Computed values

formula	symmetry	case	functional	remark	result
(100) surface of HfF₄	-	ligand transfer F* + CCl4 → Cl* + CFCl3, which hands Cl to a top Hf atom (originally bonded to 6 F), A = 1.52 nm² per surface cell	ωB97M-V//r2SCAN+rVV10	r2SCAN+rVV10 missed its lab check on barriers	activation energy Ea, referenced to the adsorbed state 0.51 eV; energy of the transition state relative to the isolated reactants 0.06 eV; Ea,rev (from an intermediate) 0.36 eV
HfO₂(1̄11) (monoclinic, hydroxylated, 2.3 terminal OH + 2.3 bridging OH + 2.3 H₂O per nm²)	-	surface O atom (bonded to H and 3 Hf; donating an H bond to O; 1.5 Å below the adsorbate-free surface's top heavy atom) beside reacted acetylacetone (enol) (split into C5H7O2 (on Hf) and H (on O)), coverage = 0.76/nm2	PBEsol ΔSCF on r2SCAN+rVV10 geometries	its lab check passed, but had no case like this; other products may be lower	EB(O 1s) (adsorbate-free surface E_vac = 0, calibrated to one experimental line) 536.35 eV; O 1s chemical shift referenced to the substrate's own O 1s line 1.47 eV
P at the coincidence interface of Ir(111) with Al-terminated α-Al2O3(0001)	-	one solute atom per 0.77 nm², matched at 3:1 surface cells, rotated by 30°, Al2O3 strained by -1.1% and -1.1%	r²SCAN	not checked against measurements; an idealized interface, with no sites tried inside the Al2O3; the cell's two interfaces act on each other across the thin layer	energy change on moving the solute from a substitutional site in bulk Ir to the most stable segregation site -1.27 eV
the gas-phase protolysis In(CH3)2(NH2) + NH3 → In(CH3)(NH2)2 + CH4	-	-	r2SCAN-D4//ωB97X-D3(BJ)	the same calculation in ωB97M-V missed its lab check on activation energies	enthalpic barrier at 298 K from infinitely separated reactants along the singlet reaction path 72.5 kJ mol⁻¹
initially bare Mo(100), then modified (added Cl: 20.2 per nm²)	-	recoil ejection of Cl from the surface, kick along the outward normal to the Cl atom, which has 1 Cl-Mo bond to the surface and lies 2.27 Å below the highest atom, 0.79 nm² cell at 0 K	r²SCAN	this method missed its lab check on differences between elements' cohesive energies	rigid dissociation energy for loss of neutral Cl (no atoms relaxed) 3.70 eV
amorphous Ga-Zn-O with Ga:Zn = 1:2	-	Zn atom (with a share of the trapped electrons; neighbours O at 1.96, 2.03 and 2.06 Å; nearest metal Zn at 2.40 Å; 1.92 Å from the defect) at an O vacancy holding one H (charge -1; as H on metal; the missing O was bonded to 1 Ga and 3 Zn; nearest metals Zn at 1.8 Å, Zn at 1.9 Å, Zn at 1.9 Å, Ga at 2.3 Å and Zn at 3.2 Å)	HSE06 on r2SCAN geometries	such values missed their lab check; a learned potential made the glass; metals trap two of the electrons, and in HSE06 such forms are almost never as stable as charge +1	⁶⁷Zn NMR quadrupolar coupling parameter C_Q -19.6 MHz; asymmetry parameter η of the electric field gradient tensor 0.72
gas-phase dissociative ionization e⁻ + MnCp(CO)2(CNMe) → MnCp(CO)(CNMe)⁺ + CO + 2 e⁻	-	CNMe: methyl isocyanide	r2SCAN-D4//ωB97X-D3(BJ)	a ground state's spin is unsure	0 K thermochemical threshold energy 8.98 eV
H-passivated Si(001)-2×1	-	reaction GeCl4(g) + H* → GeCl3* + HCl(g) (exchange with a surface group; the two bonds swap partners) at a surface Ge atom next to Si, lateral cell size 2.36 nm²	HSE06-D3(BJ)//r2SCAN+rVV10	its k-points omit Γ, so the gap may be too wide	theoretical energy gap of the unreacted thin slab including surface states 2.42 eV; top of the slab's occupied states referenced to vacuum before the step -5.61 eV; E_LUMO − E_vac of the slab before reaction -3.20 eV; theoretical thin-slab band gap including surface states after the reaction and removal of any gaseous product 2.41 eV; vacuum-referenced highest occupied level of the reacted slab once any volatile product has desorbed -5.95 eV; post-reaction slab LUMO (vs. vacuum, any volatile product removed) -3.55 eV
α-quartz SiO₂(101̄0) surface with 7.6 vicinal Si-OH groups per nm²	-	etch step (*O)3Si(OH) + HF(g) + H2O(g) → (*O)2SiF(OH) + *OH + H2O(g) (HF breaking the Si-O back bond, with H2O as the proton's relay), 1.31 nm² slab model	HSE06-D3(BJ)//r2SCAN+rVV10	not checked against measurements; a better way to the gas may need less	desorption energy of the gas-phase product 0.44 eV
freestanding (110)-oriented film of GeO₂ in the α-PbO₂ structure (Pbcn, 4 cation layers thick)	-	HF adsorbed on both surfaces at 2 per 33 Å² each, indexed to lattice parameters 4.3, 5.3 and 4.8 Å	r2SCAN+rVV10	not checked against measurements	average bond distance in metal layer 1 counting inward from the surface (mean of top and bottom) 1.878 Å; average bond distance in metal layer 2 counting inward from the surface (mean of top and bottom) 1.890 Å
Mn at the (213̄1) twin GB in Ru (hcp)	-	1.07 at/nm² of solute	r²SCAN	this method missed its lab check	segregation energy at the most stable site, relative to the most stable site in bulk Ru (negative = bound) -0.38 eV
H-capped Si(110) with H bonded 1:1 to the top-layer Si atoms	-	reacted Cl2 (split into 2 × Cl (on Si)), coverage = 0.80/nm2	r2SCAN on r2SCAN+rVV10 geometries	other products may be lower	change in the vacuum energy level from the adsorbate-free to the adsorbate-covered surface 0.36 eV
amorphous In-Ga-O with In:Ga = 3:1	-	O atom (bonded to 1 In and 2 Ga; 2.79 Å from the defect) at interstitial H (charge -1; as H on metal; nearest metals Ga at 1.6 Å, In at 2.4 Å, In at 3.1 Å, In at 3.3 Å and Ga at 3.6 Å)	LAK on r2SCAN geometries	such values missed their lab check; a learned potential made the glass; usually not the lowest form at this charge; includes a lasting rearrangement of the glass; the sign means little, as η is near 1	¹⁷O quadrupole coupling C_Q (eQV_zz/h) -4.68 MHz
gaseous SnMe3(tBu)	-	name: (tert-butyl)trimethyltin	G0W0@ωB97X-D3(BJ)//ωB97X-D3(BJ)	not checked against measurements	binding energy of occupied level 14 counted down from the HOMO, degenerate levels counted once 22.2 eV; binding energy of occupied level 15 counted down from the HOMO, degenerate levels counted once 25.1 eV
surface reaction SiH₂I₂* → SiH₂I* + I* on CoSi (100), Co/Si-terminated, carrying 5.1 I per nm² beforehand	-	lateral cell area: 1.17 nm²	harmonic transition-state theory on optB88-vdW//rev-vdW-DF2	the same calculation in rev-vdW-DF2 missed its lab check on clean surfaces' barriers; the layer rearranges into a higher form than its reference, and a lower one may exist; the search may have missed a lower arrangement of the layer; any barrier to entering the layer is left out; only an estimate, as no saddle converged	log10(sr) at 300 °C, with sr the reactive sticking coefficient without blocking by the layer -14.0
an extra Ti atom in amorphous AlN	-	charge +1, mean over cells' lowest sites	r²SCAN	a learned potential made the glass; an electronic state is unsure	QB(Ti) 1.67 e; net magnetic moment (spin) 1 Bohr magnetons
Mo₃Al	Pm3̄n	manganese dopant on an aluminum site	r²SCAN	-	net Bader charge of manganese 0.18 e; μ(Mn) 3.34 Bohr magnetons; V_rel 0.2 Å3; closest Mn-Mo contact 2.76 Å
yttrium and molybdenum co-doped HfO₂, monoclinic P21/c polymorph, 6.25% and 3.12% of cation sites respectively	-	zero external stress, random alloy modelled by one Hf₂₉Y₂MoO₆₄ SQS	LDA	-	⟨ε^S⟩, static relative permittivity 18.3; minimum principal static dielectric constant (clamped, constant strain) 14.6; intermediate principal clamped static permittivity ε^S 19.0; largest principal static dielectric constant at fixed strain 21.1
MgO	Fm-3m	Ti on Mg's site next to interstitial H, charge 0, spin 1/2, about Cs symmetry, nucleus: O with 5 Mg at 2.00 to 2.25 Å, 1 H at 2.01 Å and 1 Ti at 2.18 Å, 2.18 Å from the atom with the most spin	r2SCAN on HSE06 geometries	the sign means little, as η is near 1	¹⁷O NQCC -1.18 MHz
amorphous In-Ga-Zn oxide (In:Ga:Zn = 1:2:1)	-	O atom (neighbours Zn at 1.94 Å (which has 4 O), Ga at 1.98 Å (5 O), Zn at 2.08 Å (4 O), Ga at 2.15 Å (5 O); 2.52 Å from the defect) at an O vacancy (charge +2; the missing O was bonded to 1 In and 2 Zn; nearest metals Zn at 2.0 Å, In at 2.0 Å, Zn at 2.1 Å, Ga at 3.5 Å and In at 3.7 Å)	LAK with a full core hole on r2SCAN geometries	such values missed their lab check; a learned potential made the glass; includes a lasting rearrangement of the glass	shift in the O K-edge absorption threshold with respect to the same atom without the defect -0.49 eV; O K-edge XAS centroid shift vs. the same atom in the defect-free structure -0.08 eV
zinc-blende GaAs	F-43m	Zn on Ga's site next to a vacancy of Ga, in the lowest form on its migration path	HSE06	the pair may not be bound; a rival form or path lies close; the same calculation in r2SCAN missed its lab check	relaxation volume of the defect with charge -4, electron chemical potential at the VBM -11.0 Å3; relaxation volume of the defect with charge -4, electron chemical potential at the CBM -86.0 Å3
amorphous Ga-Zn-O with Ga:Zn = 1:5	-	O atom (bonded to 1 Ga and 2 Zn at 1.82 to 1.96 Å) (the higher in coupling of 2 such), defect-free quenched configuration #7	r²SCAN	such values missed their lab check; a learned potential made the glass	¹⁷O quadrupole coupling C_Q (eQV_zz/h) 5.26 MHz; asymmetry parameter η of the electric field gradient tensor 0.40
monoclinic ZrO₂	P2₁/c	silicon dopant on a zirconium site adjacent to an oxygen vacancy, charge +2, at a 4-fold site of O and a 3-fold site of O, C1 symmetry, local vibrational mode: the 2nd highest of 2	RPBE at r2SCAN's lattice	its lab check passed, but had no case like this; may lie within the host's longitudinal optical band	mode frequency (harmonic) 810 cm^-1
ordered Hf₀.₅Zr₀.₅O₂	Pc	carbon dopant on an oxygen site adjacent to a strontium dopant on a hafnium site, polar ortho. phase, Hf and Zr (001) planes stacked alternately, O site of coordination number 3, net charge 0, C1 defect symmetry	PBEsol at r2SCAN's lattice	the structure may be metastable in r2SCAN	average distance between the defect C atom and 2 neighboring O atoms 1.488 Å
amorphous In-Ga-Zn oxide (In:Ga:Zn = 4:1:1)	-	Ga atom (neighbours O at 1.80, 1.83 and 1.90 Å; H at 1.69 Å; nearest metal Zn at 2.87 Å; 1.6 Å from the defect) at an O vacancy holding one H (charge +1; as H on metal; the missing O was bonded to 2 In, 1 Ga and 1 Zn; nearest metals Ga at 1.6 Å, Zn at 2.1 Å, In at 2.4 Å, In at 2.5 Å and Ga at 3.2 Å)	LAK ΔSCF on r2SCAN geometries	not checked against measurements; a learned potential made the glass; without the cell's charged background, about 0.2 eV higher per unit of positive charge	core-electron binding energy shift ΔCEBE of Ga 2p from the Ga mean in the defect-free film 0.07 eV
3-atom titanium cluster supported on β-Si₃N₄(101̄0) bearing 4.5 NH₂ and 4.5 NH per square nanometre	-	most stable structure that is 3D or stands on the surface	r2SCAN+rVV10	may include a change of the surface itself	closest Ti···Ti contact within the cluster 2.25 Å; shortest interatomic distance to H in the surface 2.11 Å; Bader charge transfer from the cluster to the support (positive when the cluster loses electrons) 0.50 e; cluster-projected net spin moment, Hirshfeld scheme 5.4 Bohr magnetons; E_adh (vs. isolated cluster at its as-adsorbed geometry, positive if bound) 3.52 eV
4H-SiC	-	sulfur dopant on a carbon site adjacent to a vanadium dopant on a silicon site, 4H polytype, charge +1, spin 1, on the quasi-cubic site of C and the quasi-cubic site of Si, about C3v symmetry, nucleus: V with 4 C at 1.98 to 2.48 Å and 1 S at 2.31 Å, part of the defect and with the most spin	DD-PBE0 on HSE06 geometries	transition-metal guests' couplings missed their lab check; the orbital term is left out, and may be large	isotropic hyperfine constant a_iso of vanadium-51 -89.6 MHz; b(⁵¹V) (A∥ = a + 2b) 39.2 MHz
the transition state of the gas-phase oxidative addition MoHCp(CO)2 + CH3CH2I → MoH(C2H5)CpI(CO)2	-	singlet path	ωB97X-D3(BJ)	-	imaginary frequency magnitude 435 cm^-1; sum of Hirshfeld atomic charges Σq over the fragment from reactant 1 -0.05 e
amorphous In-Zn-O with In:Zn = 2:1	-	O atom (bonded to 4 In; 3.51 Å from the defect) at an O vacancy holding two H (charge +2; as one H on metal and a hydroxyl; the missing O was bonded to 4 In; nearest metals In at 1.9 Å, In at 2.4 Å, In at 2.5 Å, In at 2.9 Å and Zn at 3.5 Å)	r²SCAN	such values missed their lab check; a learned potential made the glass; the sign means little, as η is near 1	¹⁷O quadrupole coupling C_Q (eQV_zz/h) -2.71 MHz; asymmetry parameter η of the electric field gradient tensor 0.93
fluorinated anatase TiO2(101), with 5.2 terminal F and 5.2 bridging F per nm²	-	recoil ejection of F from the surface, outermost F atom with 1 F-Ti bond to the surface, recoil along the outward surface normal, 1.16 nm² cell, 0 K	HSE06 on r2SCAN geometries	not checked against measurements	rigid dissociation energy for loss of neutral F (no atoms relaxed) 5.00 eV
Zn₂SnO₄ (P₄₁₂₂) with 6.25% of the Zn sites occupied by Ge (1.5×10²¹ cm⁻³)	-	neutral dopant in a periodic supercell, site coordinated by 4 O, undoped r2SCAN lattice parameters, site symmetry 2, without SOC	HSE06 on r2SCAN geometries	not checked against measurements; another form is close in energy, and other methods may prefer it	energy separation of filled and empty bands in the doped crystal at the calculated k-points 1.630 eV
β-Ga₂O₃ (C2/m) with substitutional Bi_Ga at a concentration of 3.2×10²¹ cm⁻³ (8.33% of Ga sites)	-	uncharged dopants in a regular array, each next to 6 oxygen atoms, r2SCAN lattice as before doping, SOC ignored	TASK on r2SCAN geometries	not checked against measurements	ratio of doped to pristine conduction band velocity where EF would lie with one electron per dopant, corrected for the array's zone folding 0.84; unfolded CB spectral weight at EF assuming 1 e⁻ per dopant 66 %; relative Bi weight in conduction-band states at the one-electron-per-dopant filling level 9.4 %; projection of the pristine host conduction band onto the atom the dopant replaces, at the Fermi energy assuming one electron per dopant 4.1 %